First-principles data

crystal & symmetry & theory & magnetic anisotropy energy density K calculated with the r²SCAN functional [MJ/m³] & E$_{MCA}$ per magnetic atom from r2SCAN [meV] & r2SCAN m$_{orb}$ at the site with the largest local moment [μB] \\
\hline
trigonal KCoFe$_{3}$O$_{7}$ & P3, no. 143 & r2SCAN with spin-orbit coupling in second variation & 0.17 & 0.043 & 0.013 \\
γ-LiFeO$_{2}$ & - & r2SCAN with spin-orbit coupling in second variation & 0.88 & 0.197 & 0.015 \\
Na2FeGaO4 & R-3m & r2SCAN with spin-orbit coupling in second variation & -0.49 & -0.255 & 0.012 \\
rhombohedral TlCrS$_{2}$ & R3m, no. 160 & r2SCAN with spin-orbit coupling in second variation & -0.01 & -0.004 & -0.022 \\
KMnAs & P4/nmm & r2SCAN with spin-orbit coupling in second variation & 0.50 & 0.229 & 0.012 \\
rhombohedral BaFeO$_{3}$ & R3m, no. 160 & r2SCAN with spin-orbit coupling in second variation & 0.10 & 0.041 & 0.016 \\
monoclinic MnReI$_{2}$Cl$_{4}$ & C2, no. 5 & r2SCAN with spin-orbit coupling in second variation & 1.62 & 1.228 & 0.005 \\